DFT results

crystal  symmetry  case  functional  lattice constant a [Å]  lattice constant c [Å]  mean distance from the doped site to its 6 nearest neighbours [Å]  change in volume per atom [%]
Hf3Sn3N8  R-3m  Sb substituting for Sn (6-fold site), 1 in 6  PBEsol  6.371  15.74  2.154  0.321